At the LDA level, Ni3CoSi8 in Pmmm, no. 47 shows an electronic density of states near the Fermi level (within about 0.4 eV) of 0.187 states/eV per atom.